* Lu2Co2P2N (space group C2/m): r²SCAN E_form -1.04 eV/atom
* tetragonal barium titanate: r²SCAN E_form -3.42 eV/atom [lab value: formation enthalpy = -1659.8 kJ/mol (298 K)]